1. single F atom on hydroxylated monoclinic-phase ZrO₂(-111) with a bridging OH density of 4.5 nm⁻², 0.75 adsorbates per nm²: r2SCAN+rVV10 (remark: a bond of the surface opens) distortion energy of the surface on adsorption 2.20 eV, interaction term of the adsorption energy, with adsorbate and surface in their deformed geometries -5.15 eV, Ec^nl contribution to E_ads -0.05 eV, ΔZPE_ads 0.05 eV, highest normal-mode wavenumber of the adsorbate in the harmonic approximation 509 1/cm
2. gas-phase dissociative ionization e⁻ + NiMe → Ni⁺ + CH3 + 2 e⁻: ωB97M-V//ωB97X-D3(BJ) (remark: not checked against measurements; the double hybrid and the other functionals disagree) thermodynamic threshold energy at 0 K 10.13 eV
3. a-In-Zn-O (cation ratio In:Zn = 1:2), Zn atom (bonded to 4 O; 3.98 Å from the defect) (the lower in coupling of 2 such) at interstitial H (charge +1; as a hydroxyl; nearest metals Zn at 2.3 Å, In at 2.6 Å, In at 2.8 Å, In at 2.9 Å and Zn at 3.2 Å): HSE06 on r2SCAN geometries (remark: such values missed their lab check; a learned potential made the glass; the sign means little, as η is near 1) ⁶⁷Zn quadrupole coupling C_Q (eQV_zz/h) 22.0 MHz
4. the reaction SiH2SiH2* → 2 SiH2* on Si-terminated NiSi2(111): r2SCAN+rVV10//rev-vdW-DF2 (remark: the same calculation in rev-vdW-DF2 missed its lab check) reaction barrier measured from the adsorbed reactant 1.25 eV
5. non-crystalline SiO₂ with 4.1 surface OH per nm², reaction O-H* + AlCl3 → O-AlCl2* + HCl (first ligand exchange), surface cell area 1.45 nm²: rev-vdW-DF2//r2SCAN+rVV10 (remark: not checked against measurements; one patch of a glass that a learned potential made) energy of adsorption before reaction, with negative values for bound states -1.69 eV, reaction energy from separated reactants to separated products -0.79 eV, energy of the separated products relative to the separated reactants, at the best site found -1.22 eV, reaction energy ΔE, separated reactants → adsorbed products (before desorption) -1.06 eV, energy of desorption of the gaseous product 0.26 eV
6. monoclinic (P21/c) HfO₂ with La on 3.12% and Gd on 3.12% of cation sites and compensating vacancies on 1.56% of O sites, 0 GPa, Hf₃₀LaGdO₆₃ quasirandom supercell, single configuration: r2SCAN+rVV10 lattice angle β 98.9 degrees, volume per cation 34.74 Å^3
7. 4H-SiC, C–N defect pair (Cᵢ–Nᵢ), 4H polytype, charge -1, C1 symmetry, local vibrational mode: the 6th highest of 7, in a phonon gap: r2SCAN meta-GGA (remark: its lab check passed, but had no case like this) isotopic shift in harmonic frequency on replacing the defect's ¹⁴N with ¹⁵N -3.0 1/cm
8. an isolated pair of neutral Ni and Hf atoms, lowest electronic state found, head-on collision, by centre-of-mass energy: scalar-relativistic r2SCAN (remark: not checked against measurements; lacks spin-orbit coupling, which matters here) minimum internuclear distance at a collision energy of 1 eV 1.650 angstrom, minimum internuclear distance at a collision energy of 3 eV 1.581 angstrom, minimum internuclear distance at a collision energy of 10 eV 1.445 angstrom, minimum internuclear distance at a collision energy of 30 eV 1.268 angstrom, minimum internuclear distance at a collision energy of 100 eV 1.048 angstrom
9. amorphous In-Ga-Zn oxide (In:Ga:Zn = 3:1:1), In atom (neighbours O at 2.09, 2.14, 2.20 and 2.24 Å; H at 1.82 Å; nearest metal Ga at 3.17 Å; 1.82 Å from the defect) at an O vacancy holding two H (charge +2; as one H on metal and a hydroxyl; the missing O was bonded to 3 In; nearest metals In at 1.8 Å, In at 2.5 Å, In at 2.7 Å, Zn at 3.3 Å and In at 3.5 Å): LAK on r2SCAN geometries (remark: such values missed their lab check, which had only other elements; a learned potential made the glass; the sign means little, as η is near 1) ¹¹⁵In nuclear quadrupole coupling constant (C_Q) -135 MHz, asymmetry ηQ of the quadrupole coupling tensor 0.97
10. non-crystalline Al₂O₃ carrying 7.2 OH per nm² of surface, Mo atom (in C8H25MoN4; bonded to 4 N, and to O of the surface) of reacted Mo(NMe2)4 (turned into C8H25MoN4 (with H from the slab, on O)), adsorbate coverage of 0.90 per nm²: PBEsol ΔSCF on r2SCAN+rVV10 geometries (remark: not checked against measurements; one small patch, and a learned potential made the glass; the surface is metastable, as it has a lower form; other products may be lower; less sure for a transition metal in a compound) core-level Mo 3d5/2 binding-energy shift (relative to Mo bonded to 4 N in gaseous Mo(NMe2)4) 0.97 eV
11. gas-phase reaction RhCp(CO)(PH3) → RhCp(PH3) + CO: ωB97M-V//PBE0-D3(BJ) (remark: not checked against measurements; unsure, as CCSD(T) disagrees; a species has a lower, rearranged form) ΔH_diss(298 K) of the bond 217.4 kJ mol⁻¹, reaction Gibbs free energy at 298 K and 1 bar 167 kJ mol⁻¹, reaction Gibbs free energy at 500 K and 1 bar 133 kJ mol⁻¹, reaction Gibbs free energy at 700 K and 1 bar 99 kJ mol⁻¹
12. HfZrO₄ in #7, C–Si defect pair (C_O–Si_Hf), ordered phase of the alloy, minimum-energy defect configuration at each q: DD-r2SCAN (remark: its two charges lie on unlike sites or axes; not checked against measurements) E(+/2-) - E_VBM 3.93 eV, d(ET − EV)/dp, +1/-2 level 11 meV/GPa, rate of change with pressure of EC − ET for the (+1/-2) level 2 meV/GPa
13. diamond cubic Si in #227, interstitial vanadium, charge 0, spin 5/2, about Td symmetry, nucleus: Si with 4 Si at 2.35 to 2.36 Å, 5.95 Å from the atom with the most spin, mean of 12 alike: r2SCAN on HSE06 geometries (remark: the ground state is unsure; the isotropic part lacks core polarization) isotropic HFCC of ²⁹Si -4.27 MHz, ²⁹Si anisotropic hyperfine parameter b (with A∥ = a + 2b) -0.17 MHz
14. the reaction CH3NHC* → CH2NHC* + H* on Ru(10-11): RPBE//rev-vdW-DF2 reaction barrier measured from the adsorbed reactant 0.93 eV
15. InGaZnO₄ in #10, Co on the Ga site, cation-ordered supercell, global-minimum configuration found per charge state: HSE06 hybrid DFT (remark: the supercell may bias an open shell's anisotropy; not checked against measurements) minimum eigenvalue of the elastic dipole tensor P(q = -1), electron chemical potential at the VBM (positive for a defect that expands the host) -0.2 eV, intermediate principal component of the defect elastic dipole in charge state -1, Fermi energy at the valence-band maximum, positive for a defect that expands the host 3.3 eV, elastic dipole tensor, max. principal value (q = -1, EF at VBM, > 0 for expansion) 6.2 eV
16. fcc Cu Σ5(001) twist GB with Ru solute, areal solute density 1.56 atoms/nm²: r2SCAN meta-GGA (remark: this method missed its lab check) ΔE_seg of the lowest-energy segregation site vs. the most stable bulk Cu site (negative = favourable) -0.09 eV
17. bare Co(0001) vs. methylated amorphous SiO₂ standing in for SiOCH, σ(Si-CH₃) = 2.8 nm⁻², σ(OH) = 1.4 nm⁻², initial uptake of bis(ethylcyclopentadienyl)ruthenium after the inhibitor (dimethylamino)trimethylsilane (100 Pa; a layer with a one-molecule gap in each cell wherever it stays, which leaves SiOCH with none), P_prec = 10 Pa: transition-state theory on r2SCAN+rVV10 (no better than guessing on published processes) (remark: this method missed its lab check on sticking probabilities; first steps on ideal surfaces, not a film's selectivity; one patch of a glass that a learned potential made; the limits are for a further step that takes 1 s or no time; the slab may have a lower form; this approach missed its lab check on selectivity; uptake on Co(0001) is rough; uptake on SiOCH may be too high) lower limit of log10 of the uptake-rate ratio Co(0001)/SiOCH at 150 °C 17.0, upper limit of log10 of the uptake rate on Co(0001) over that on SiOCH at 150 °C 21.0
18. an isolated pair of neutral K and Tc atoms, lowest electronic state found, spin-unrestricted: scalar-relativistic r2SCAN number of spin-up minus spin-down electrons with the atoms 2.4 Å apart 4, number of spin-up minus spin-down electrons with the atoms 2.6 Å apart 4
19. In₄AsP₃ in #215, interstitial W, ordered compound, μi set to the pure elements: rev-vdW-DF2 with HSE06 band edges (remark: a lower state may be missing; not checked against measurements) formation energy with the Fermi level at midgap 4.86 eV, q minimizing the formation energy E_f(q) at EF = Eg/2 above the VBM 2 e
20. IF₄ + F⁻ channel of DEA to gaseous IF₅: r2SCAN-D4//ωB97X-D3(BJ) (remark: not checked against measurements) thermodynamic threshold energy at 0 K 0.45 eV
21. the gas-phase reaction AsBr2 → AsBr + Br: ωB97M(2)//PBE0-D3(BJ) ΔH_diss(298 K) of the bond 250.7 kJ mol⁻¹
22. product complex of the gas-phase reaction Si(OCH3)3(CH2CH2CH3) + B(OH)(OSiH3)2 → Si(OCH3)2(CH2CH2CH3)(OB(OSiH3)2) + CH3OH, singlet; second reactant: a molecular model of boron's hydroxyl; surface modeled: silica: PW6B95-D3(BJ)//ωB97X-D3(BJ) (remark: not checked against measurements) relative enthalpy ΔH at 298 K (isolated reactants taken as zero) -38.0 kJ mol⁻¹
23. polar orthorhombic (Pca21) Hf0.5Zr0.5O2 with Ga on 12.5% of the cation sites and Nb on 12.5% of the cation sites, stress-free, one quasi-random Hf12Zr12Ga4Nb4O64 cell, single domain, axis 1 the long one and 3 along the polarization as counted from fluorite: r2SCAN meta-GGA (remark: not checked against measurements; the polar phase is strongly distorted; uncertain, as one strain is very soft) piezoelectric charge constant d31 -26.6 pm/V, piezoelectric charge constant d32 -4.0 pm/V, piezoelectric charge constant d15 -20.4 pm/V, piezoelectric charge constant d24 8.3 pm/V
24. Si-doped GaN (P63mc, 2.78% of N sites substituted, 1.2×10²¹ cm⁻³), periodic dopants in charge state q = 0, undoped lattice parameters from r2SCAN, w/o SOC: r2SCAN meta-GGA (remark: not checked against measurements; one dopant per cell can't show mixed charge states) ratio of free-carrier concentration in the host bands to dopant concentration 0.00